Calculated properties

compound	symmetry	case	functional	volume [Å³ per atom]
orthorhombic ordered Ta₀.₂₅Nb₀.₇₅N	Pmm2, orthorhombic	(001) plane strained biaxially by +1.5%	PBEsol	10.9